Computed values

With r²SCAN+D3(BJ), we obtain for MgAu5As (P4/mmm) (lattice fixed to that of MgPt5As) a calculated Eg of 0.00 eV.
Calculations on Hg2Zn3Se4Te (R3m) (+1% biaxial strain in the (0001) plane) with HSE06 hybrid DFT yield a calculated Eg of 0.67 eV.
Calculations on RhSbSe (P213) with HSE06 hybrid DFT yield a calculated Eg of 1.21 eV.
With HSE06 hybrid DFT, we obtain for Pb2BiNbO6 (C2/m) a calculated Eg of 2.73 eV.